Simulation summary

- (111) surface of TiN with a full oxygen overlayer where the next nitrogen layer would lie and hydrogen on every third oxygen atom, Cl atom (bonded to Mo, and to Ti of the surface; accepting an H bond from O; one of 2 alike) of intact adsorbed MoCl5, adsorbed at a surface density of 1.08 × 10¹⁴ per cm²: r²SCAN ΔSCF on r²SCAN+rVV10 geometries (remark: its lab check passed, but had no case like this; an idealized termination; may be in another magnetic state; a bond of the surface opens) core-level Cl 2p3/2 binding energy (from the Fermi level, calibrated to one measured line) 197.96 eV
- a shorted capacitor of wurtzite AlN (0001) between O-ended IrO2(100) electrodes, 8 cation planes thick, rutile IrO2 strained to fit the film, single domain: HSE06 band edges on the r²SCAN+rVV10 line-up (remark: this method missed its lab check; an electrode reconstructed; an interface reacted) electron barrier (interface that the polarization points away from) 3.68 eV, electron barrier (interface that the polarization points toward) 3.39 eV, hole barrier (interface that the polarization points away from) 1.98 eV, hole barrier (interface that the polarization points toward) 2.28 eV
- N(CH₃)₂/MoSi₂(110) adlayer (tetragonal, Mo/Si-terminated substrate), supercell area of 1.25 nm²: rev-vdW-DF2 (remark: not checked against measurements) mean formation energy per adsorbate (0.8 per nm², against CH4(g), NH3(g) and H2(g)) 1.07 eV, mean formation energy per adsorbate (1.6 per nm², against CH4(g), NH3(g) and H2(g)) 1.14 eV, mean formation energy per adsorbate (2.4 per nm², against CH4(g), NH3(g) and H2(g)) 1.11 eV, mean formation energy per adsorbate (3.2 per nm², against CH4(g), NH3(g) and H2(g)) 1.13 eV, mean formation energy per adsorbate (4.0 per nm², against CH4(g), NH3(g) and H2(g)) 1.24 eV, mean formation energy per adsorbate (4.8 per nm², against CH4(g), NH3(g) and H2(g)) 1.36 eV
- a-InGaZnO (In:Ga:Zn = 3:2:1), In atom (bonded to 6 O; 3.31 Å from the defect) at interstitial H (charge -1; as a hydroxyl; nearest metals Zn at 2.6 Å, Ga at 2.6 Å, In at 2.8 Å, Ga at 2.9 Å and Zn at 3.3 Å): HSE06 on r²SCAN geometries (remark: such values missed their lab check, which had only other elements; a learned potential made the glass; metals trap two of the electrons, and in HSE06 such forms are almost never as stable as charge +1; includes a lasting rearrangement of the glass) quadrupole coupling C_Q of ¹¹⁵In -408 MHz
- amorphous InGaZnO₄ with a low mass density of 5.24 g cm⁻³, Zn atom (neighbours O at 1.93, 1.94 and 2.06 Å; nearest metal Zn at 2.86 Å; 1.97 Å from the defect) at an O vacancy (charge +1; the missing O was bonded to 1 Ga and 2 Zn; nearest metals Ga at 1.8 Å, Zn at 2.0 Å, Zn at 2.2 Å, Zn at 3.0 Å and Ga at 3.6 Å): HSE06 on r²SCAN geometries (remark: a learned potential made the glass; this form is never the stable one in HSE06) net s spin on the atom (in its PAW sphere) 0.031 electrons, net p spin on the atom (in its PAW sphere) 0.031 electrons, net d spin on the atom (in its PAW sphere) 0.006 electrons
- gas-phase reaction SnH2(NMe2)2 → SnH2(NMe2) + NMe2: CCSD(T)//PBE0-D3(BJ) (remark: not checked against measurements) bond dissociation enthalpy at 298 K 251.4 kJ/mol
- Pd₂Al₃ [P-3m1], Pdᵢ: r²SCAN (remark: this method missed its lab check on diffusion in compounds) migration barrier (in the basal plane) 2.20 eV, activation energy of diffusion, formation plus migration (in the basal plane, stoichiometric crystal at 300 °C) 2.79 eV
- SiO₂ in the amorphous state, reaction Si-O + H2 → Si-H + H-O of one molecule with one Si-O bond, local geometry of one site selected for a low transition state: Si–O 1.65 Å, Si–O–Si 157°, 4 O nearest neighbours at the attacked Si, 2 Si at the leaving O: rev-vdW-DF2 on r²SCAN+rVV10 geometries (remark: the same calculation in r2SCAN+rVV10 missed its lab check on reaction energies; a learned potential made the glass) reaction energy (from the free gas and the empty glass, negative if favourable) 0.31 eV
- a-InGaZnO (In:Ga:Zn = 2:1:1), H on metal at interstitial H (charge -1): LAK on r²SCAN geometries (remark: such values missed their lab check, which had only other elements; a learned potential made the glass; some sites include a lasting rearrangement of the glass; most sites probably have a lower form) size of the quadrupole coupling C_Q of ²H (mean over the 5 sites where it's bonded to 1 In and 1 Ga) 0.054 MHz, size of the quadrupole coupling C_Q of ²H (mean over the 5 sites where it's bonded to 1 In and 1 Zn) 0.060 MHz
- the aqueous cleavage of the Si-O bond of Si(OH)3-OSiH3 (a cluster model of SiO2) by H3PO4, 3 further explicit waters, etchant at 1 mol/L, associative path: ωB97M-V/SMD//B3LYP-D4 (remark: this method missed its lab check) electronic energy of the product complex relative to the separated reactants -39.1 kJ/mol
- Si(100)-(2×1), with one OH and one H on each dimer, and every OH on the same side of the row, etch step (*Si)2(*SiH)Si(OH) + HF(g) + HF(g) → (*Si)2(*SiH)SiF + HF(g) + H2O(g) (HF replacing OH, with a second HF as the proton's relay), 1.18 nm² cell: r²SCAN+rVV10 (remark: the saddle covers only a later part of the step) Si-F distance at the transition state (a bond that the reaction forms) 1.73 Å, F-H distance at the transition state (a bond that the reaction forms) 0.94 Å, O-H distance at the transition state (a bond that the reaction forms) 0.97 Å, F-H distance at the transition state (a bond that the reaction breaks, shorter of two) 1.62 Å, F-H distance at the transition state (a bond that the reaction breaks, longer of two) 1.80 Å, Si-O distance at the transition state (a bond that the reaction breaks) 2.04 Å
- RuSi thermal ALD (RuCl₄/purge/SiH₄/purge/H₂/purge) on RuSi(110) (CsCl-type, Ru/Si-terminated), doses: 10 Pa for 2 s then 100 Pa for 10 s then 100 Pa for 10 s, with 5 s purges: a mean-field microkinetic model on optB88-vdW//rev-vdW-DF2 (worse than guessing on published processes) (remark: this model missed its lab check; growth from the precursor alone may be false; some by-products' volatility is assumed; self-limited growth, off the film's composition; the amount may depend on the film's assumed reach) net Ru growth per cycle (300 °C) 13 atoms/nm², net Si growth per cycle (300 °C) 20 atoms/nm²
- indium mononitride (InN), Fe(In), μ_i = μ_i(pure element) for every species: rev-vdW-DF2 with HSE06 band edges (remark: an unsure finite-size correction; not checked against measurements) formation energy with Fermi level in mid gap 0.23 eV, most stable charge with Fermi level in mid gap 3 e
- reaction Mo(NH3)(Cp)* → Mo(Cp)* + NH3* on Mo/N-terminated β-Mo2N(001): RPBE//rev-vdW-DF2 activation barrier from the adsorbed reactant 0.16 eV
- gas-phase reaction GeI4 + H2S → GeI3(SH) + HI: PBE0-D3(BJ) magnitude of the transition state's imaginary frequency 194 cm-1, S-H distance in the transition state (breaking bond) 1.455 Å, Ge-I distance in the transition state (breaking bond) 3.074 Å, I-H distance in the transition state (forming bond) 2.140 Å, Ge-S distance in the transition state (forming bond) 2.402 Å
- wurtzite beryllium monoxide [P6₃mc], V(Be)–V(O) center, global-minimum configuration found for each charge state: HSE (remark: not checked against measurements) change in formation energy at a hydrostatic volume change of -1.5% (charge -1, Fermi level at the valence band top) 54 meV, change in formation energy at a hydrostatic volume change of +1.5% (charge -1, Fermi level at the valence band top) -67 meV, change in formation energy at -2% biaxial strain in the (001) plane (charge -1, Fermi level at the valence band top) 65 meV, change in formation energy at +2% biaxial strain in the (001) plane (charge -1, Fermi level at the valence band top) -288 meV, change in formation energy at -1% strain under uniaxial stress along [100] in the most favourable orientation (charge -1, Fermi level at the valence band top) 23 meV, change in formation energy at +1% strain under uniaxial stress along [100] in the most favourable orientation (charge -1, Fermi level at the valence band top) -55 meV